Calculated properties

WC predicts that MnVB$_6$ (Cm, No. 8) (remark: doubtful: it includes the strain energy of another functional's geometry) has a VB$_3$–MnB$_3$ mixing energy (C2/m endmembers as reference) of 9.759 meV per atom.